DFT results

- Ti3Fe8Al (space group R3m): r2SCAN meta-GGA worst-axis resistivity scaling figure of merit ρ0 × λ 19.7 ×10⁻¹⁶ Ω m², transport spin polarisation 14 %
- Rb3La2YO6 (space group C2/m): r2SCAN meta-GGA Y 4d electron count per atom (filled states) 1.2, occupied Y 4d band centre relative to the VBM -1.39 eV, O 2p electron count per atom (filled states) 5.0, occupied O 2p band centre relative to the VBM -0.96 eV